{"formula": "TiAlN2", "sg": "I41/amd", "case": "interstitial S, S takes a site of N and pushes that atom out, under 1 bar each of H2S and H2, if no compound forms", "xc": "r²SCAN+rVV10 on rescaled r²SCAN geometries", "remark": "not checked against measurements; the small cell strains the interstitial, raising its energy", "base-10 logarithm of the solid solubility of sulfur at 100 °C in atoms per matrix atom": -87.9, "base-10 logarithm of the solid solubility of sulfur at 400 °C in atoms per matrix atom": -50.0, "base-10 logarithm of the solid solubility of sulfur at 800 °C in atoms per matrix atom": -32.2}
{"formula": "ZrSi2", "sg": "Cmcm", "case": "interstitial S, S takes a site of Si and pushes that atom out, under 1 bar each of H2S and H2, if no compound forms", "xc": "r²SCAN+rVV10 on rescaled r²SCAN geometries", "remark": "not checked against measurements", "base-10 logarithm of the solid solubility of sulfur at 100 °C in atoms per matrix atom": -45.5, "base-10 logarithm of the solid solubility of sulfur at 400 °C in atoms per matrix atom": -26.2, "base-10 logarithm of the solid solubility of sulfur at 800 °C in atoms per matrix atom": -17.0}